We ran r²SCAN+rVV10 and r²SCAN on tetragonal Mg2SiSe4 (space group I-42m) and found that its strongest Raman line is 113 cm-1, its strongest Raman line percent of area is 46, its strongest Raman line efficiency is 530 ×10⁻⁹ per cm per sr, its total Raman efficiency is 1200 ×10⁻⁹ per cm per sr and its mean electronic permittivity is 4.62.
We ran r2SCAN meta-GGA on rhombohedral Sn3W(PO4)6 (space group R3) and found that its strongest Raman line is 1165 cm-1, its strongest Raman line percent of area is 30, its strongest Raman line efficiency is 220 ×10⁻⁹ per cm per sr, its total Raman efficiency is 720 ×10⁻⁹ per cm per sr and its mean electronic permittivity is 2.94.